r²SCAN+D3(BJ) predicts that ScGeTe3 in P-31m (on the lattice of ScSiTe3) (remark: without LO-TO splitting) has a highest zone-center phonon frequency of 300 cm-1.